A Ga atom (bonded to 4 O; 3.41 Å from the defect) at interstitial H (charge -1; as a hydroxyl; nearest metals In at 2.6 Å, Ga at 2.6 Å, Ga at 3.1 Å, In at 3.3 Å and Ga at 3.4 Å) in reduced-density amorphous InGaZnO4 (ρ = 5.53 g cm⁻³) was studied in LAK on r2SCAN geometries (remark: such values missed their lab check; a learned potential made the glass; metals trap two of the electrons, and in HSE06 such forms are almost never as stable as charge +1), where its ⁷¹Ga quadrupolar coupling constant C_Q equals 15.9 MHz.